Computed values

crystal	case	theory	remark	result
amorphous In-Ga-Zn-O (In:Ga:Zn = 3:1:2)	O atom (bonded to 1 In and 2 Ga; 3.04 Å from the defect) at two interstitial H from a split H2 (charge 0; as one H on metal and a hydroxyl; the metals nearest to either H are Zn at 1.6 Å, Zn at 1.9 Å, Ga at 2.3 Å, Zn at 2.5 Å and In at 2.7 Å)	LAK on r²SCAN geometries	such values missed their lab check; a learned potential made the glass; includes a lasting rearrangement of the glass	¹⁷O C_Q 4.59 MHz
substitutional Ge_(1−x)Se_x (Fd-3m, x = 3.12%, [Se] = 1.4×10²¹ cm⁻³)	neutral dopants in a periodic supercell, undoped r2SCAN lattice parameters, without SOC, CBM taken at L	TASK on r²SCAN geometries	not checked against measurements; its carriers are neither clearly free nor bound	energy shift of the top of the valence band on doping, with the cores of the host atoms lined up -0.215 eV; VBM spectral weight 93 %; Se share of the VB edge 3.6 %